First-principles data

* LuGaB2O5N (space group P1), far pair: r2SCAN meta-GGA (remark: doubtful) calculated widest DOS gap near the Fermi level EF 3.130 eV
* PtPd2Cu (space group Cmcm), (010) surface, 7.7 Å film: r2SCAN+rVV10 E_vac − EF 5.2 eV
* Pd7BiAs2 (space group Fmmm): r2SCAN+SOC density of states within about 0.4 eV of the Fermi energy 0.455 states/eV per atom
* (010)-oriented Ca2Cu2Si surface (space group C2/c), 11.0 Å film: DFT (PBEsol) density of states within about 0.2 eV of the Fermi energy 0.461 states/eV per atom
* Ca2Ni3AgSb4 (space group P-4m2): r2SCAN meta-GGA density of states within about 0.4 eV of the Fermi energy 0.471 states/eV per atom
* ordered Mg0.25Zn0.75O, (100)-oriented slab, about 11 Å thick: WC calculated minimum direct band gap 1.693 eV
* BaAl2Sn2 (space group P4/nmm), neutral Al(Sn) (4-fold site), 30-atom cell, from the pure elements: r2SCAN meta-GGA ΔEf 0.4 eV
* SrAgZn2In (space group Imm2): r2SCAN meta-GGA formation energy -0.3 eV atom⁻¹
* HfSnSe2Te2 (space group C2/m), (100) surface, 12.4 Å film: HSE06 hybrid DFT calculated electronic band gap 0.0 eV
* L10 NiFe (space group P4/mmm), (110) surface, 3.5 Å film: r2SCAN+rVV10 net magnetization 1.9 μ_B/atom
* CsRbNb2N4 (space group F-43m): DFT (PBEsol) (remark: doubtful) harmonic mean of the directional hole effective masses 0.473 m0
* Ta5W4Mo (space group P4/mmm): PET-OMAD-S (machine-learned potential) lowest optical-branch frequency at the BZ center (negative for an imaginary mode) 37.66 cm⁻¹
* Rh2Ga5 (space group P-1), neutral B interstitial, 28-atom cell, Ga-rich: DFT (PBEsol) ΔEf 2.0 eV
* Cu2FeSiSe4 (space group Fmm2), Ga(Si), 1 in 4: r2SCAN meta-GGA (remark: doubtful) total spin magnetic moment of the cell 0.193 Bohr magnetons, maximum local spin moment 3.427 Bohr magnetons
* Zn5S2SeTe2 (space group Cm), (010) surface, 8.1 Å film: HSE06 hybrid DFT calculated minimum direct band gap 3.004 eV
* CrB-type YSi: DFT (PBEsol) formation energy -0.9 eV atom⁻¹ [measured: formation enthalpy = -135 kJ/mol (298 K)]
* RbTlS (space group C2/m): HSE06 hybrid DFT calculated minimum direct band gap 2.303 eV
* Bi3TaO7 (space group C2221), neutral O(i), 44-atom cell: HSE06 hybrid DFT calculated widest DOS gap near the Fermi level EF 3.607 eV, calculated HOMO-LUMO gap 3.607 eV
* La3InGe (space group Fmmm), Zn substituting for In, 1 in 6: DFT (PBEsol) density of states within about 0.4 eV of the Fermi energy 0.874 states/eV per atom
* BaAu2SnS4 (space group I222), Cl(S), 1 in 16: HSE06 hybrid DFT (remark: doubtful: it includes the strain energy of another functional's geometry) substitution energy 0.4 eV
* In3WO3F3 (space group R3): rSCAN effective mass of electrons 0.57 m0
* Zr4Ta2SiC4 (space group C2/m): r2SCAN meta-GGA formation energy -0.7 eV atom⁻¹
* LuPtAl (space group Pnma), (001) surface, 11.5 Å film: r2SCAN meta-GGA surface energy σ 1.7 J m⁻²
* dolomite-type CaB2SnO6, neutral H(i), 40-atom cell, from the pure elements: r2SCAN meta-GGA ΔEf 2.2 eV